First-principles data

Within r2SCAN+rVV10, Y2Ru (I4/mmm, #139) is found to have a bulk modulus of 65 GPa. Cu3AgZn4 (P4/mmm, #123) was studied in r²SCAN, where its volume equals 13 Å³/atom.